First-principles data

Task: estimate the r²SCANh result for tetragonal RbAcSnO4 (I4mm, tetragonal).
Answer: volume 15.7 Å³ per atom

Q: What does r2SCAN meta-GGA give for tetragonal Sc2Pt2Al (P4/mbm, tetragonal)?
A: The volume is 18.2 Å³ per atom.